DFT results

We ran r2SCAN+D3(BJ) on cyclohexaselenium (Se) (at 1.5 GPa) and found that its mean electron effective mass is 0.33 m_e.

When CO2 (P42/mnm) (at 1 GPa) is calculated with HISS, the calculated band gap is 9.40 eV.

We ran HSE12s on ReAu3Cu intermetallic (C2/c) (under biaxial strain of -1% in the (100) plane) and found that its calculated band gap is 0.00 eV.

We ran PBEsol on PrCuAl3 intermetallic (I4mm) (keeping the PrAgAl3 lattice) and found that its density of states within about 0.2 eV of the Fermi level is 1.830 states/eV per atom, its spin polarisation near the Fermi level is 80.37 % and its largest spin moment on one atom is 2.100 μB.

We ran r²SCAN on Au3Ga (Pnma) (remark: doubtful: it includes the strain energy of another functional's geometry) and found that its formation energy is -0.11 eV/atom.

When C4H11NO2Te (Pmn21) is calculated with HSE06+D3, the volume is 9.5 Å³/atom.

When Fe2PtPdNi2 (P4/mmm) is calculated with r²SCAN, the density of states within about 0.2 eV of the Fermi level is 0.941 states/eV per atom, the spin polarisation near the Fermi level is -66.05 %, the shear modulus (Hill average) is 70.02 GPa, the Young's modulus (Hill average) is 188.1 GPa, the elastic constant C11 is 319.0 GPa and the elastic constant C12 is 107.3 GPa.

When BaB2HfO6 (R-3) is calculated with PBEsol, the mean electron effective mass is 1.06 m_e.